Relaxed structures from a DFT study of the gas-phase protolysis WCl3I3 + HI → WCl2I4 + HCl

They can include metastable forms and fragments. Learned potentials proposed many of the starting structures.

A free molecule (3 Cl, 3 I and 1 W atoms, singlet), relaxed in ωB97X-D3(BJ):
7
pbc="F F F"
W 0.093 0.063 0.057
Cl 1.768 1.203 1.109
Cl -0.662 2.087 -0.656
Cl 1.049 -1.835 0.869
I -1.613 0.082 2.016
I 1.265 -0.315 -2.231
I -1.9 -1.284 -1.163

A free molecule (2 Cl, 4 I and 1 W atoms, singlet), relaxed in ωB97X-D3(BJ):
7
pbc="F F F"
W 0.026 -0.093 0.002
Cl 1.554 0.21 1.656
Cl -1.466 -0.705 -1.597
I -1.835 -0.314 1.798
I -0.837 2.484 0.071
I 0.944 -2.543 -0.164
I 1.614 0.961 -1.766
